DFT results

crystal, symmetry, method, result
orthorhombic YMoB₄, Cmmm, r²SCAN, ΔEf -0.67 eV atom⁻¹
hexagonal Fr₂TeAt₆, P6₃mc, r2SCAN+rVV10, net spin moment 0.00 μ_B/atom